At the ωB97M-V/SMD//B3LYP-D4 level, HCl-mediated aqueous cleavage of the Hf-O bond, doped/mixed HfO₂ cluster model Hf(OH)₃-OAl(OH)₂(H₂O) (+3 explicit H2O, 1 M etchant in already associated form, alternative to the lowest route found, entering ligand binds the metal first) (remark: this method missed its lab check; the metal has fewer neighbors than in many solids, so may react far more easily than its film; the metal may hold too few waters; ωB97M-V's barriers on metals are below measured ones; forms with a further bridge, which can be much lower, were left out) shows a maximum Gibbs energy rise from the reactants or any minimum to a later transition state at 25 °C of 56.5 kJ mol⁻¹. At the LAK on r²SCAN geometries level, an O atom (bonded to 3 Ga; 2.58 Å from the defect) at interstitial H (charge -1; as H on metal; nearest metals Ga at 1.6 Å, Ga at 1.7 Å, Ga at 2.7 Å, Ga at 3.1 Å and Ga at 3.1 Å) in indium gallium oxide (amorphous, 1 In per 5 Ga) (remark: such values missed their lab check; a learned potential made the glass; usually not the lowest form at this charge) shows a ¹⁷O NMR quadrupolar coupling parameter C_Q of 4.03 MHz. At the r²SCAN level, an O atom (bonded to 2 In and 1 Ga; to 2 In and 2 Ga without the defect; 3.94 Å from the defect) at an O vacancy with one H 4.3 Å away (charge -1; as H on metal; the missing O was bonded to 2 In and 1 Ga; the metals nearest to the vacant site are In at 1.8 Å, In at 2.0 Å, In at 2.2 Å, In at 2.3 Å and In at 3.8 Å) in indium gallium oxide (amorphous, 2 In per 1 Ga) (remark: not checked against measurements; a learned potential made the glass; it may ionize in a larger cell; metals trap two of the electrons, and in HSE06 such forms are almost never as stable as charge +1; without the cell's charged background, about 0.2 eV higher per unit of positive charge; with the core hole its sign may differ) shows an initial-state O 1s core-level binding energy shift relative to the O average in the defect-free film of 0.03 eV and an O 1s BE shift (initial state only, same atom, defective minus pristine) of -0.18 eV. According to finite-field PBEsol, those unreacted Si-H bonds that were held in place (3 per cell) around the step Si-H* + Ir(acac)3 → Si-Ir(acac)2* + Hacac on Si(100)-(2×1):H with one H bonded to each Si of every dimer (A_cell = 1.2 nm²) (remark: not checked against measurements; each bond is taken as a local mode) has a total infrared stretching intensity before the reaction step, polarised perpendicular to the surface of 41 km/mol. At the r²SCAN level, an unsupported (101̄0) film with a thickness of 0.84 nm, made of MoP [P6̄m2] (thickness: 6 atomic layers, termination: asymmetric (P on top), adsorbate: O (ordered, top side only), coverage: 9.7 atoms/nm²) shows a relaxed d_1,2 (top layer = 1) of 0.938 Å, a relaxed d_2,3 (top layer = 1) of 1.857 Å and a relaxed d_3,4 (top layer = 1) of 0.962 Å. At the rev-vdW-DF2 level, the band of the bend of OH bonded to Ga (mixed with the bend of OH bonded to Ga and Hf; the lower in wavenumber of 2 such; one mode per cell) at the reacting site after the step O-HfCl3* + H2O → O-HfCl2(OH)* + HCl (earlier: HfCl4 binds at O-H and loses Cl as HCl) on amorphous InGaZnO₄ with a surface OH density of 6.9 nm⁻² (A_cell = 1.2 nm²) (remark: such values missed their lab check in r2SCAN+rVV10; one small patch, and a learned potential made the glass; other bonds also changed, which the equation doesn't show; the product may have lower forms) shows a harmonic frequency ω of 834 cm⁻¹. At the transition-state theory on RPBE//r²SCAN+rVV10 level, the reaction Ti(NMe2)3* → Ti(NMe2)2* + NMe2* (further dissociation; following Ti(NMe2)4 → Ti(NMe2)3* + NMe2*; the grafted Ti is bonded to four W of the surface) on clean tungsten (110) surface (lateral cell area of 1.13 nm²) (remark: not checked against measurements) shows a base-10 logarithm of the barrier-crossing rate constant in s⁻¹ at 100 °C of 9.3, a base-10 logarithm of the barrier-crossing rate constant in s⁻¹ at 200 °C of 10.1, a base-10 logarithm of the barrier-crossing rate constant in s⁻¹ at 300 °C of 10.6 and a base-10 logarithm of the barrier-crossing rate constant in s⁻¹ at 400 °C of 10.9. According to PBEsol ΔSCF on r²SCAN+rVV10 geometries, a C atom (bonded to 3 H and N; C-N 1.45 Å; one of 6 alike) of intact adsorbed Hf(NMe2)4 on hydroxylated (111)-oriented MgO slab with 13.1 bridged OH groups per nm² (at a coverage of 1.09/nm²) (remark: its lab check passed, but had no case like this) has a C 1s core ionization energy (relative to the vacuum level of the surface with no adsorbate, calibrated using one experimental peak) of 289.03 eV.